First-principles data

r2SCAN meta-GGA predicts that c-SrTiO₃:Ge (Pm-3m) with Ge_Ti on 12.5% of Ti sites, 2.1×10²¹ cm⁻³ (periodic array of neutral dopants, at the undoped r2SCAN lattice, site symmetry m-3m) (remark: not checked against measurements) has a mean NN distance d_NN of Ge of 1.918 Å, an off-centre displacement of germanium of 0.00 Å and a ⟨d_NN⟩ of the replaced atom in the pure host of 1.953 Å.